Calculated properties

* Ga2AlP2As (P3m1), Ge substituting for P (next to 3 Al and 1 Ga), 1 in 8: RPBE+D3 (remark: doubtful) M_tot per cell 0.085 Bohr magnetons, maximum site-projected spin moment 0.008 Bohr magnetons
* alpha-AgGaO2 (R-3m), N substituting for O, 1 in 14: LDA (remark: doubtful: the moment doesn't fit the electron count, so bands are partly filled on this k-mesh) M_tot per cell 0.698 Bohr magnetons, maximum site-projected spin moment 0.132 Bohr magnetons
* orthorhombic strontium gallium phosphide (Sr3GaP3) (Cmce), V_Sr (q = 0) defect (7-fold site), 28-atom simulation cell: PBEsol (remark: doubtful) M_tot per cell 0.377 Bohr magnetons, maximum site-projected spin moment 0.029 Bohr magnetons
* calcite-type iron borate, In_Fe defect, 1/8 substitution: PBEsol M_tot per cell 4.998 Bohr magnetons, maximum site-projected spin moment 3.901 Bohr magnetons
* KTaO3 (Pm-3m), N substituting for O, 16.7% N: r2SCAN M_tot per cell 1 Bohr magnetons, maximum site-projected spin moment 0.654 Bohr magnetons
* hexagonal ordered Mo0.5W0.5Se2 (P-6m2), Bi_Se defect (next to 3 Mo), 1/16 substitution: PBE+D3(BJ) (remark: doubtful) M_tot per cell 0.382 Bohr magnetons, maximum site-projected spin moment 0.044 Bohr magnetons
* rhombohedral ordered LiTa0.5Nb0.5O3 (R3), V_Nb (q = 0) defect, 40-atom simulation cell: WC M_tot per cell 5 Bohr magnetons, maximum site-projected spin moment 0.999 Bohr magnetons
* rhombohedral scandium indium yttrium oxide (ScInY2O6) (R3), Zn_Y defect (site 2 of 2), 25% Zn substitution: WC (remark: doubtful: a missing or small moment may come from starting with too little spin, or none) M_tot per cell 0.000 Bohr magnetons, maximum site-projected spin moment 0.000 Bohr magnetons
* rhombohedral ordered Mg0.6Zn0.4O (R-3m), V_Mg (q = 0) defect (site 1 of 2), 40-atom simulation cell: LDA (remark: doubtful: the moment doesn't fit the electron count, so bands are partly filled on this k-mesh) M_tot per cell 0.555 Bohr magnetons, maximum site-projected spin moment 0.125 Bohr magnetons
* sillimanite (Al2SiO5), Zn_Al defect (6-fold site), 1/8 substitution: r2SCAN M_tot per cell 1 Bohr magnetons, maximum site-projected spin moment 0.169 Bohr magnetons
* ZnCr2O4 (I41/amd), neutral O vacancy, 28-atom cell: r2SCAN+rVV10 M_tot per cell 0.000 Bohr magnetons, maximum site-projected spin moment 2.440 Bohr magnetons
* cubic ordered Cd0.75Zn0.25S (P-43m), V_Cd (q = 0) defect, 32-atom simulation cell: PBEsol (remark: doubtful: the moment doesn't fit the electron count, so bands are partly filled on this k-mesh) M_tot per cell 0.888 Bohr magnetons, maximum site-projected spin moment 0.090 Bohr magnetons